First-principles data

## BiCu3La3Sb3 [C2]
DFT-r2SCAN results
bulk modulus B: 72 GPa

## BaNi2 [P21/m]
r2SCAN+rVV10 results
orientationally averaged coefficient of linear thermal expansion α_L at 300 K from fully quasiharmonic r²SCAN calculations: 10.6 ppm/K
dispersion-corrected r²SCAN fraction of the positive part of CTE(300 K) compensated by modes with γ_i < 0: 7 %

## Al4F24LiNa11 [R-3]
DFT-r2SCAN results
V/N: 11 Å³ per atom

## Au2InSb [P-6m2]
DFT-r2SCAN results
calculated density: 11.43 g/cm^3
energy relative to competing phases: -4 meV atom⁻¹
cohesive energy (E_coh): 3.11 eV/atom
DOS at E_F: 0.32 per eV per atom

## Cu3Zn [I4/mmm]
DFT-r2SCAN results
calculated density: 8.92 g/cm^3
energy relative to competing phases: -3 meV atom⁻¹
cohesive energy (E_coh): 3.36 eV/atom
DOS at E_F: 0.27 per eV per atom

## AsSc2Se [P4/mmm], spin-orbit: if heavy
DFT-r2SCAN results
line resistivity at 8 nm linewidth and 300 K (square cross-section, r2SCAN with any spin-orbit coupling correction): 29.2 μΩ·cm

## Be2C3Ti2 (01-15) surface [R-3m]
DFT-r2SCAN results
WF: 4.2 eV

## GaNaTe3 [Pnma]
r2SCAN+rVV10 results
calculated density: 4.88 g/cm^3
energy relative to competing phases: 14 meV atom⁻¹
cohesive energy (E_coh): 2.90 eV/atom